alpha-cristobalite SiO2 (101) surface carrying 4.9 × 10¹⁴ single silanols/cm², band of the Si-O stretch of OH bonded to La and Si (2 modes per cell) at the reacting site before the step La-O-H* + Hf(NMe2)4 → La-O-Hf(NMe2)3* + HNMe2 (earlier: LaCp3 binds at O-H and loses Cp as CpH, then H2O replaces the grafted group's Cp with OH, releasing CpH (twice)), 1.6 nm² cell / r²SCAN+rVV10 (remark: not checked against measurements; other bonds also changed, which the equation doesn't show) / integrated IR absorption intensity per cell, polarised along the surface normal 56 km/mol